Calculated properties

* SnSi5Ge6 (Cm): MACE-MPA-0 (machine-learned potential) lowest optical phonon at the zone centre (negative if imaginary) 62.44 cm⁻¹
* willemite-II Si3N4 (I-43d): PBEsol lowest optical phonon at the zone centre (negative if imaginary) 272.6 cm⁻¹, mean electronic relative permittivity 4.743 [expt.: Si3N4 (amorphous): electronic permittivity 3.8]
* hexagonal MoO4W (P-6m2), -2% (0001) biaxial strain: PET-OMat-S+D3(BJ) (machine-learned potential) lowest optical phonon at the zone centre (negative if imaginary) 22.89 cm⁻¹
* PdCuCoSn (P3m1): PET-OMat-S (machine-learned potential) lowest optical phonon at the zone centre (negative if imaginary) 97.50 cm⁻¹
* rhombohedral Ge5Si9 (R3m): PET-MAD-S 1.6 (machine-learned potential) lowest optical phonon at the zone centre (negative if imaginary) 45.40 cm⁻¹
* orthorhombic Si8Ti7Zr (Pmmm): PET-MAD-S 1.6 (machine-learned potential) lowest optical phonon at the zone centre (negative if imaginary) -47.76 cm⁻¹
* tetragonal InN3Sc2 (I4/mmm), -1% (001) biaxial strain: PBE lowest optical phonon at the zone centre (negative if imaginary) 133.2 cm⁻¹
* Li3BiTe3 (R3c): PET-MAD-S 1.6+D3(BJ) (machine-learned potential) lowest optical phonon at the zone centre (negative if imaginary) 24.47 cm⁻¹
* rhombohedral GeSe (R3m): PET-MAD-S 1.6 (machine-learned potential) (remark: doubtful: it relaxed to a cell whose proportions differ from the given one's by over 8%) lowest optical phonon at the zone centre (negative if imaginary) 131.7 cm⁻¹
* hexagonal diamond Si (P63/mmc), -1% uniaxial strain along [1-100]: SCC-DFTB (tight binding) lowest optical phonon at the zone centre (negative if imaginary) 124.6 cm⁻¹
* cubic OPb3Sn (Pm-3m): MACE-MPA-0 (machine-learned potential) lowest optical phonon at the zone centre (negative if imaginary) -53.27 cm⁻¹
* alpha-MoNa2O4, uniaxial strain ∥ [001]: -0.5%: PBEsol lowest optical phonon at the zone centre (negative if imaginary) 113.2 cm⁻¹, mean electronic relative permittivity 2.944, long-wavelength refractive index (mean over directions) 1.716, birefringence (extraordinary less ordinary index) -0.003 [expt.: unstrained MoNa2O4 (Fd-3m): refractive index 1.714]
* trigonal CdHgSSe (P3m1), -1% (0001) biaxial strain: MACE-MPA-0 (machine-learned potential) lowest optical phonon at the zone centre (negative if imaginary) 30.42 cm⁻¹
* cubic perovskite AlLaO3, +2% (111) biaxial strain: PET-OMat-S (machine-learned potential) lowest optical phonon at the zone centre (negative if imaginary) 97.30 cm⁻¹
* tetragonal GeO4Sn (I-4m2), uniaxially strained by +2.4% along [001], zero transverse strain: PBE+D3(BJ) lowest optical phonon at the zone centre (negative if imaginary) 129.2 cm⁻¹
* tetragonal CaO3Zr (P4mm): PBEsol lowest optical phonon at the zone centre (negative if imaginary) 71.63 cm⁻¹, mean electronic relative permittivity 4.329, long-wavelength refractive index (mean over directions) 2.081, birefringence (extraordinary less ordinary index) -0.043 [expt.: CaO3Zr (orthorhombic perovskite, Pnma): refractive index 2.06 (at 589 nm, greatest principal value)]
* zinc blende AsGa (F-43m), uniaxial strain ∥ [111]: -3%: GFN1-xTB (tight binding) lowest optical phonon at the zone centre (negative if imaginary) 214.6 cm⁻¹
* rhombohedral C2NbSi (R3m): PBEsol lowest optical phonon at the zone centre (negative if imaginary) 136.7 cm⁻¹
* trigonal AsHgNSi (P3m1): MACE-MPA-0 (machine-learned potential) lowest optical phonon at the zone centre (negative if imaginary) 41.64 cm⁻¹
* rhombohedral AlCd (R-3m), using the MgAl cell parameters: PBE lowest optical phonon at the zone centre (negative if imaginary) 83.24 cm⁻¹
* hexagonal AgAl3 (P-6m2): r²SCAN lowest optical phonon at the zone centre (negative if imaginary) 83.44 cm⁻¹
* trigonal Ge3Si3Sn2 (P3m1): SevenNet-l3i5 (machine-learned potential) lowest optical phonon at the zone centre (negative if imaginary) 41.31 cm⁻¹
* hexagonal diamond Sn (P6_3/mmc): PBEsol lowest optical phonon at the zone centre (negative if imaginary) 26.19 cm⁻¹
* B20 CoGe (P2_13): vdW-DF lowest optical phonon at the zone centre (negative if imaginary) 129.6 cm⁻¹